NaInSe2 [R-3m, rhombohedral] by vdW-DF2 -> ΔHf -0.87 eV/atom
Cd5S4Se [R3m], at 6 GPa by DFT (r2SCAN) -> volume per atom 23.9 A^3/atom